Calculated properties

formula & case & method & remark & binding energy (positive if bound) relative to interstitial H 5.8 Å into the amorphous InGaZnO4 (Fermi level at the VBM of amorphous InGaZnO4) [eV] & binding energy (positive if bound) relative to interstitial H 5.8 Å into the amorphous InGaZnO4 (Fermi level at mid-gap of amorphous InGaZnO4) [eV] & binding energy (positive if bound) relative to interstitial H 5.8 Å into the amorphous InGaZnO4 (Fermi level at the CBM of amorphous InGaZnO4) [eV] \\
\hline
near-interface C_O plus H in an a-HfO$_2$/a-InGaZnO$_4$ stack & 3.7 Å into the amorphous InGaZnO4 from interface 2 & HSE06 hybrid DFT & one site in one model; includes a wider rearrangement of the stack; an unsure charge correction; the passivant doesn't stay bonded at the defect; its depth differs with its charge; not checked against measurements & -0.73 & -0.73 & -0.51 \\